First-principles data

formula; case; functional; remark; result
Ir(cyclo[C(CHCH3)CHCHCHCH]) adsorbed on Ir(111) precovered with 5.8 O per nm²; surface cell area 1.03 nm²; r2SCAN+rVV10//rev-vdW-DF2; the same calculation in rev-vdW-DF2 missed its lab check on clean surfaces; "formation energy (against Ir(s), CH4(g) and H2(g)) 7.65 eV; change in adsorption energy from the clean surface (positive if weaker) 0.58 eV"
CCHCHC(O)CHC_ads on molybdenum (110); -; optB88-vdW//rev-vdW-DF2; the same calculation in rev-vdW-DF2 missed its lab check; formation energy (against CH4(g), H2O(g) and H2(g)) 4.29 eV
AlH(N(CH3)2) adsorbed on Al-terminated θ-CuAl2(001); -; optB88-vdW//rev-vdW-DF2; the same calculation in rev-vdW-DF2 missed its lab check; formation energy (against Al(s), CH4(g), NH3(g) and H2(g)) 0.12 eV
CHCCC_ads on ruthenium (10-15); -; RPBE//rev-vdW-DF2; the same calculation in rev-vdW-DF2 missed its lab check; formation energy (against CH4(g) and H2(g)) 5.93 eV
SiH2N(CH3)2 adsorbed on Ni-terminated δ-Ni2Si(100) (axes b < a < c); -; optB88-vdW//rev-vdW-DF2; the same calculation in rev-vdW-DF2 missed its lab check; formation energy (against CH4(g), NH3(g), SiH4(g) and H2(g)) -0.65 eV
CHNC_ads on rhodium (111); -; rev-vdW-DF2; this method missed its lab check; formation energy (against CH4(g), NH3(g) and H2(g)) 3.49 eV
F on O's site in amorphous InGaZnO4 of low density (5.24 g/cm³); at an O site originally bonded to Ga at 1.82 Å, Zn at 1.90 Å, In at 2.11 Å, Fermi level at the conduction band minimum, against ½F2 and ½O2; HISS; "a learned potential made the glass; not checked against measurements; one site in one model"; "formation energy (charge +1) -0.16 eV; formation energy (charge -1) -0.08 eV"
CH2CHCH_ads on copper (111); -; RPBE//rev-vdW-DF2; the same calculation in rev-vdW-DF2 missed its lab check; formation energy (against CH4(g) and H2(g)) 5.00 eV